Relaxed structures from a DFT study of CH2CH2I adsorbed on Mo(110) precovered with 10.7 F per nm²

They can include metastable forms and reference structures, such as a clean host or a free molecule. Learned potentials proposed many of the starting structures, and made any amorphous part.

A slab (C2F12H4IMo64), relaxed in rev-vdW-DF2 with the first 32 atoms held:
83
Lattice="10.9074 0 0 -3.6358 10.2836 0 0 0 25" pbc="T T F"
Mo 0 0 6
Mo 2.727 0 6
Mo 5.454 0 6
Mo 8.181 0 6
Mo -0.909 2.571 6
Mo 1.818 2.571 6
Mo 4.545 2.571 6
Mo 7.272 2.571 6
Mo -1.818 5.142 6
Mo 0.909 5.142 6
Mo 3.636 5.142 6
Mo 6.363 5.142 6
Mo -2.727 7.713 6
Mo 0 7.713 6
Mo 2.727 7.713 6
Mo 5.454 7.713 6
Mo 0.909 1.285 8.226
Mo 3.636 1.285 8.226
Mo 6.363 1.285 8.226
Mo 9.089 1.285 8.226
Mo 0 3.856 8.226
Mo 2.727 3.856 8.226
Mo 5.454 3.856 8.226
Mo 8.181 3.856 8.226
Mo -0.909 6.427 8.226
Mo 1.818 6.427 8.226
Mo 4.545 6.427 8.226
Mo 7.272 6.427 8.226
Mo -1.818 8.998 8.226
Mo 0.909 8.998 8.226
Mo 3.636 8.998 8.226
Mo 6.363 8.998 8.226
Mo 2.758 0.005 10.448
Mo 4.535 2.572 10.429
Mo 9.977 2.574 10.438
Mo -1.814 5.14 10.444
Mo 3.628 5.135 10.435
Mo 2.706 7.708 10.437
Mo 8.172 7.713 10.413
Mo 1.802 10.27 10.437
Mo 7.285 2.539 10.467
Mo 1.839 2.556 10.517
Mo 0.923 5.134 10.528
Mo 6.385 5.114 10.45
Mo 0.021 7.684 10.478
Mo 5.459 7.699 10.504
Mo 4.575 10.262 10.544
Mo 7.269 10.257 10.457
Mo 0.84 1.334 12.587
Mo 6.327 1.351 12.569
Mo -0.042 3.848 12.607
Mo 5.481 3.939 12.564
Mo 7.388 6.385 12.562
Mo -0.999 6.479 12.606
Mo 4.513 6.466 12.592
Mo -1.771 8.989 12.562
Mo 3.62 9.004 12.58
Mo 3.784 1.206 12.734
Mo 0.988 8.941 12.716
Mo 9.267 1.311 12.818
Mo 8.359 3.731 12.815
Mo 2.929 3.85 12.76
Mo 1.979 6.439 12.77
Mo 6.561 8.99 12.8
F 2.017 0.398 14.025
F 0.237 5.501 14.001
F 7.317 0.254 14.059
F 6.344 2.845 14.116
F 1.146 2.948 14.072
F 5.699 5.539 14.064
F 4.826 8.067 14.051
F 3.648 2.586 14.292
F 2.747 5.211 14.34
F 1.532 7.731 14.35
F 0.85 10.262 14.319
F 6.229 10.276 14.395
C 8.974 2.647 14.825
C 8.668 4.07 14.96
I -2.589 7.645 14.963
H 10.005 2.386 15.099
H 8.237 1.954 15.242
H -1.432 4.725 15.292
H 7.692 4.33 15.385

A slab (C2F12H4IMo64), relaxed in rev-vdW-DF2 with the first 32 atoms held:
83
Lattice="10.9074 0 0 -3.6358 10.2836 0 0 0 25" pbc="T T F"
Mo 0 0 6
Mo 2.727 0 6
Mo 5.454 0 6
Mo 8.181 0 6
Mo -0.909 2.571 6
Mo 1.818 2.571 6
Mo 4.545 2.571 6
Mo 7.272 2.571 6
Mo -1.818 5.142 6
Mo 0.909 5.142 6
Mo 3.636 5.142 6
Mo 6.363 5.142 6
Mo -2.727 7.713 6
Mo 0 7.713 6
Mo 2.727 7.713 6
Mo 5.454 7.713 6
Mo 0.909 1.285 8.226
Mo 3.636 1.285 8.226
Mo 6.363 1.285 8.226
Mo 9.089 1.285 8.226
Mo 0 3.856 8.226
Mo 2.727 3.856 8.226
Mo 5.454 3.856 8.226
Mo 8.181 3.856 8.226
Mo -0.909 6.427 8.226
Mo 1.818 6.427 8.226
Mo 4.545 6.427 8.226
Mo 7.272 6.427 8.226
Mo -1.818 8.998 8.226
Mo 0.909 8.998 8.226
Mo 3.636 8.998 8.226
Mo 6.363 8.998 8.226
Mo 4.558 2.573 10.426
Mo 6.357 5.115 10.432
Mo 9.085 5.139 10.409
Mo 2.725 7.73 10.398
Mo 5.466 7.72 10.443
Mo 8.183 7.704 10.434
Mo 2.747 0.028 10.472
Mo -0.878 2.56 10.468
Mo 1.838 2.554 10.483
Mo 7.295 2.573 10.451
Mo 3.636 5.144 10.484
Mo 0.898 5.169 10.492
Mo -0.022 7.707 10.453
Mo 4.556 10.276 10.531
Mo 7.262 10.278 10.468
Mo 5.46 0.009 10.561
Mo 7.324 6.334 12.526
Mo 5.554 3.849 12.614
Mo 8.3 3.794 12.64
Mo -0.104 3.918 12.554
Mo 1.743 6.482 12.599
Mo 4.388 6.507 12.59
Mo 0.992 8.899 12.615
Mo -1.864 9.038 12.566
Mo 9.129 1.316 12.683
Mo 6.342 1.386 12.658
Mo 2.879 3.755 12.658
Mo -0.961 6.379 12.706
Mo 6.39 8.9 12.665
Mo 0.908 1.158 12.765
Mo 3.604 1.475 12.792
Mo 3.689 8.833 12.757
F 3.016 5.558 14.048
F 5.659 5.618 13.99
F 1.257 3.636 14.093
F -0.332 9.41 14.076
F 7.704 0.883 14.154
F 6.939 3.463 14.23
F 10.427 1.115 14.324
F 5.015 1.243 14.285
F 0.422 6.481 14.295
F 5.137 8.869 14.337
F 2.318 8.964 14.29
F 2.217 1.311 14.37
I 8.141 7.641 14.886
H 8.349 4.686 16.013
H -0.736 5.1 16.049
C -1.524 4.344 16.088
H 8.878 2.297 16.328
C 9.665 3.051 16.271
H -0.214 2.699 16.366

A slab (C2F12H4IMo64), relaxed in rev-vdW-DF2 with the first 32 atoms held:
83
Lattice="10.9074 0 0 -3.6358 10.2836 0 0 0 25" pbc="T T F"
Mo 0 0 6
Mo 2.727 0 6
Mo 5.454 0 6
Mo 8.181 0 6
Mo -0.909 2.571 6
Mo 1.818 2.571 6
Mo 4.545 2.571 6
Mo 7.272 2.571 6
Mo -1.818 5.142 6
Mo 0.909 5.142 6
Mo 3.636 5.142 6
Mo 6.363 5.142 6
Mo -2.727 7.713 6
Mo 0 7.713 6
Mo 2.727 7.713 6
Mo 5.454 7.713 6
Mo 0.909 1.285 8.226
Mo 3.636 1.285 8.226
Mo 6.363 1.285 8.226
Mo 9.089 1.285 8.226
Mo 0 3.856 8.226
Mo 2.727 3.856 8.226
Mo 5.454 3.856 8.226
Mo 8.181 3.856 8.226
Mo -0.909 6.427 8.226
Mo 1.818 6.427 8.226
Mo 4.545 6.427 8.226
Mo 7.272 6.427 8.226
Mo -1.818 8.998 8.226
Mo 0.909 8.998 8.226
Mo 3.636 8.998 8.226
Mo 6.363 8.998 8.226
Mo -0.009 0.024 10.419
Mo 5.449 0.011 10.424
Mo 8.185 0.019 10.435
Mo 0.912 5.145 10.449
Mo 6.383 5.128 10.416
Mo 9.086 5.142 10.431
Mo 3.651 5.163 10.43
Mo -2.702 7.711 10.43
Mo -0.916 10.28 10.431
Mo 4.567 2.545 10.524
Mo -0.895 2.579 10.525
Mo 1.833 2.561 10.532
Mo 7.27 2.551 10.507
Mo 0.034 7.68 10.505
Mo 2.747 7.705 10.521
Mo 5.462 7.719 10.458
Mo -1.953 9.019 12.521
Mo -0.124 3.905 12.623
Mo 2.704 3.912 12.594
Mo 5.407 3.96 12.636
Mo 7.368 6.386 12.578
Mo 6.378 8.907 12.558
Mo 0.872 9.032 12.58
Mo 3.569 9.046 12.601
Mo 9.136 1.176 12.69
Mo 8.243 3.898 12.723
Mo 4.678 6.305 12.698
Mo -0.812 6.392 12.677
Mo 0.924 1.104 12.771
Mo 3.707 1.1 12.759
Mo 6.44 1.149 12.752
Mo 1.961 6.269 12.779
F 1.28 3.163 14.02
F -0.643 8.337 14.022
F 6.683 3.222 14.094
F 3.994 3.293 14.107
F 2.151 8.329 14.08
F 4.928 8.345 14.07
F 2.368 0.893 14.33
F 5.11 0.985 14.343
F 7.846 0.954 14.336
F 10.476 1.093 14.342
F 0.541 6.08 14.32
F 3.421 6.095 14.351
C 9.332 3.817 14.784
H -0.514 4.073 14.945
H 9.233 2.749 15.036
I 7.808 6.597 15.281
C 8.532 4.517 15.841
H 7.585 4.022 16.075
H 9.096 4.764 16.749

A slab (C2F12H4IMo64), relaxed in rev-vdW-DF2 with the first 32 atoms held:
83
Lattice="10.9074 0 0 -3.6358 10.2836 0 0 0 25" pbc="T T F"
Mo 0 0 6
Mo 2.727 0 6
Mo 5.454 0 6
Mo 8.181 0 6
Mo -0.909 2.571 6
Mo 1.818 2.571 6
Mo 4.545 2.571 6
Mo 7.272 2.571 6
Mo -1.818 5.142 6
Mo 0.909 5.142 6
Mo 3.636 5.142 6
Mo 6.363 5.142 6
Mo -2.727 7.713 6
Mo 0 7.713 6
Mo 2.727 7.713 6
Mo 5.454 7.713 6
Mo 0.909 1.285 8.226
Mo 3.636 1.285 8.226
Mo 6.363 1.285 8.226
Mo 9.089 1.285 8.226
Mo 0 3.856 8.226
Mo 2.727 3.856 8.226
Mo 5.454 3.856 8.226
Mo 8.181 3.856 8.226
Mo -0.909 6.427 8.226
Mo 1.818 6.427 8.226
Mo 4.545 6.427 8.226
Mo 7.272 6.427 8.226
Mo -1.818 8.998 8.226
Mo 0.909 8.998 8.226
Mo 3.636 8.998 8.226
Mo 6.363 8.998 8.226
Mo 0.009 0.024 10.44
Mo 2.713 0.025 10.434
Mo 8.179 0.008 10.419
Mo -1.808 5.14 10.392
Mo 0.913 5.146 10.439
Mo 6.385 5.149 10.446
Mo 3.639 5.154 10.418
Mo 0.017 7.708 10.433
Mo 1.804 10.277 10.427
Mo 7.276 2.547 10.521
Mo -0.897 2.575 10.534
Mo 1.834 2.572 10.54
Mo 4.567 2.553 10.531
Mo -2.717 7.723 10.46
Mo 2.762 7.683 10.494
Mo 5.464 7.718 10.513
Mo 0.793 9.01 12.519
Mo 2.732 3.949 12.589
Mo 5.37 3.903 12.615
Mo 7.377 6.287 12.579
Mo -0.841 6.4 12.623
Mo 1.922 6.382 12.643
Mo -1.832 8.925 12.571
Mo 3.589 9.02 12.576
Mo 6.324 9.064 12.622
Mo 9.146 1.164 12.708
Mo -0.123 3.941 12.659
Mo 8.233 3.942 12.738
Mo 3.663 1.063 12.788
Mo 6.441 1.108 12.754
Mo 0.943 1.178 12.759
Mo 4.648 6.253 12.811
F 1.322 3.189 14.016
F 2.064 8.322 14.043
F 3.981 3.173 14.08
F 6.692 3.341 14.117
F 4.874 8.292 14.057
F 7.666 8.662 14.178
F 5.115 0.896 14.337
F -0.405 1.149 14.346
F 7.841 1.061 14.342
F 3.204 6.021 14.341
F 6.212 6.183 14.322
F 2.309 0.9 14.36
C 9.375 3.799 14.746
H 8.835 2.881 15.046
H -0.484 3.541 14.972
I -0.838 6.737 15.353
C 8.938 4.859 15.727
H 7.891 5.175 15.65
H 9.196 4.626 16.77

A slab (F12Mo64), relaxed in rev-vdW-DF2 with the first 32 atoms held:
76
Lattice="10.9074 0 0 -3.6358 10.2836 0 0 0 25" pbc="T T F"
Mo 0 0 6
Mo 2.727 0 6
Mo 5.454 0 6
Mo 8.181 0 6
Mo -0.909 2.571 6
Mo 1.818 2.571 6
Mo 4.545 2.571 6
Mo 7.272 2.571 6
Mo -1.818 5.142 6
Mo 0.909 5.142 6
Mo 3.636 5.142 6
Mo 6.363 5.142 6
Mo -2.727 7.713 6
Mo 0 7.713 6
Mo 2.727 7.713 6
Mo 5.454 7.713 6
Mo 0.909 1.285 8.226
Mo 3.636 1.285 8.226
Mo 6.363 1.285 8.226
Mo 9.089 1.285 8.226
Mo 0 3.856 8.226
Mo 2.727 3.856 8.226
Mo 5.454 3.856 8.226
Mo 8.181 3.856 8.226
Mo -0.909 6.427 8.226
Mo 1.818 6.427 8.226
Mo 4.545 6.427 8.226
Mo 7.272 6.427 8.226
Mo -1.818 8.998 8.226
Mo 0.909 8.998 8.226
Mo 3.636 8.998 8.226
Mo 6.363 8.998 8.226
Mo 2.717 0.017 10.436
Mo 8.177 0.021 10.435
Mo 0.92 5.124 10.437
Mo 3.642 5.15 10.435
Mo -1.812 5.156 10.408
Mo 0.019 7.7 10.436
Mo 1.809 10.281 10.436
Mo 0.001 0.023 10.457
Mo -0.88 2.551 10.484
Mo 1.856 2.555 10.538
Mo 4.57 2.554 10.534
Mo 7.29 2.55 10.488
Mo 6.386 5.162 10.457
Mo -2.725 7.728 10.462
Mo 2.76 7.681 10.501
Mo 5.473 7.705 10.528
Mo 0.771 8.981 12.538
Mo 8.231 3.849 12.599
Mo -0.084 3.93 12.581
Mo 2.73 3.926 12.6
Mo 5.394 3.902 12.605
Mo -0.842 6.335 12.556
Mo -1.793 8.899 12.566
Mo 3.608 9.032 12.577
Mo 6.313 9.031 12.588
Mo 9.159 1.236 12.75
Mo 7.405 6.306 12.704
Mo 1.886 6.382 12.669
Mo 3.659 1.073 12.788
Mo 6.465 1.123 12.759
Mo 0.937 1.158 12.775
Mo 4.626 6.256 12.795
F 1.23 3.204 14.024
F 2.076 8.274 14.019
F 3.993 3.104 14.06
F 6.779 3.29 14.066
F 4.872 8.25 14.051
F 7.644 8.267 14.054
F 5.125 0.832 14.314
F 3.182 5.971 14.319
F 6.13 6.015 14.322
F 2.311 0.902 14.361
F 7.862 1.016 14.35
F 10.502 1.075 14.363
